Computed values

Compound & Symmetry & Functional & Plasma energy [eV] & Square root of the mean-square Fermi velocity [×10⁵ m/s] & Interconnect figure of merit ρλ [×10⁻¹⁶ Ω m²] & Minimum plasma frequency [eV] & max. plasma freq. [eV] & ρλ along the most favorable axis [×10⁻¹⁶ Ω m²] \\
\hline
Hf7Bi & I4/mmm & r2SCAN & 2.96 & 2.88 & 17.9 & 2.63 & 3.12 & 16.5 \\